Formula	Symmetry	Functional	Result
PtAu3	R-3m	r²SCAN	ρ × λ (worst axis) 12.1 ×10⁻¹⁶ Ω m²
MoPt₅Zn₄	P4/mmm	r²SCAN	mean Bader effective charge QB of Mo 0.94 e; mean Bader effective charge QB of Pt -0.70 e; mean Bader effective charge QB of Zn 0.64 e